Simulation summary

HSE06 on r2SCAN geometries predicts that an O atom (bonded to 2 In and 2 Zn; 3.59 Å from the defect) at an O vacancy (charge +2; the missing O was bonded to 2 In and 1 Zn; nearest metals In at 1.7 Å, In at 2.4 Å, Zn at 2.8 Å, Ga at 3.1 Å and Zn at 3.5 Å) in amorphous oxide with a metal composition of In:Ga:Zn = 2:1:2 (remark: such values missed their lab check; a learned potential made the glass; the sign means little, as η is near 1) has a ¹⁷O quadrupole coupling C_Q (eQV_zz/h) of 3.07 MHz. r2SCAN+rVV10 predicts that the reaction B-N-H* + AlCl3 → B-N-AlCl2* + HCl (next cycle's ligand exchange; following N-H* + BCl3 → N-BCl2* + HCl and then N-BCl2* + NH3 → N-BCl(NH2)* + HCl and then N-BCl(NH2)* + NH3 → N-B(NH2)2* + HCl; the grafted B is bonded to one NH of the surface) on β-Si3N4(0001) with respective NH2 and NH surface densities of 6.0 and 6.0 nm⁻² (periodic cell with a 1.50 nm² cross section) (remark: not checked against measurements) has a reactant adsorption energy (negative if bound) of -2.27 eV, a final-state energy with the by-product desorbed, referenced to the isolated reactants of -1.01 eV, a reaction energy from isolated reactants to adsorbed products (before desorption) of -1.48 eV and an energy of desorption of the volatile reaction product of 0.47 eV. r2SCAN molecular dynamics predicts that one impact of a neutral 25 eV Ar atom on low-quartz SiO2(0001) with 9.7 geminal silanol groups per square nanometre (normally incident, impact parameters 1.53 Å (O, at the top) and 1.77 Å (H, 0.1 Å below the top), 0 K, depth zero at the highest host atom, positive inward, negative outward) (remark: the total energy wasn't well conserved; one trajectory, not a mean) has a potential energy change at 289.4 fs of 8.37 eV and a potential energy change at 329.9 fs of 7.23 eV. DFT (PBEsol) gives interstitial Pd in zinc-blende InP [F-43m] (in the lowest form on its migration path) (remark: the same calculation in r2SCAN missed its lab check) an isotropic elastic dipole in charge state 0 (positive for lattice expansion) of 3.1 eV. DD-PBE0 on HSE06 geometries gives the vacancy–tin complex (v_Si–Sn_Ge) in zinc-blende Si0.5Ge0.5 (an ordered alloy, charge 0, spin 1, about C3v symmetry, nucleus: Ge with 4 Si at 2.39 to 2.41 Å, 4.01 Å from the atom with the most spin, mean of 6 alike) (remark: the ground state is unsure; probably depends on the cell's size; the isotropic part lacks core polarization) an a_iso(⁷³Ge) of -1.86 MHz and an anisotropic ⁷³Ge hyperfine coupling constant b (A∥ = a + 2b) of -0.86 MHz. HSE06 on r2SCAN geometries predicts that a Ga atom (bonded to 4 O; 2.55 Å from the defect) at interstitial H (charge -1; as H on metal; nearest metals Zn at 1.6 Å, Zn at 1.8 Å, Ga at 2.5 Å, Zn at 3.1 Å and In at 3.2 Å) in amorphous oxide with a metal composition of In:Ga:Zn = 1:3:6 (remark: such values missed their lab check; a learned potential made the glass; usually not the lowest form at this charge) has a ⁷¹Ga quadrupole coupling constant (C_Q) of -20.7 MHz. LAK on r2SCAN geometries gives an O atom (bonded to 2 Ga and 2 Zn; 2.93 Å from the defect) at interstitial H (charge +1; as a hydroxyl; nearest metals Zn at 2.5 Å, Ga at 2.5 Å, Ga at 2.6 Å, Zn at 2.6 Å and Ga at 2.7 Å) in amorphous oxide with a metal composition of In:Ga:Zn = 1:4:1 (remark: such values missed their lab check; a learned potential made the glass) a ¹⁷O quadrupole coupling C_Q (eQV_zz/h) of 3.03 MHz. DFT (PBEsol) gives the band of the Ga-O stretch of O bonded to Ga and Mo (mixed with the Mo-O stretch of O bonded to Ga and Mo; one mode per cell) at the reacting site before the step O-H* + O-MoO2Cl* → (O)2MoO2* + HCl (earlier: MoO2Cl2 binds at O-H and loses Cl as HCl) on amorphous InGaZnO4 with 6.9 OH per nm² (1.2 nm² cell) (remark: not checked against measurements; one small patch, and a learned potential made the glass; less sure, as it couples to atoms that were held) an IR intensity per cell with the field normal to the surface of 4.1 km/mol.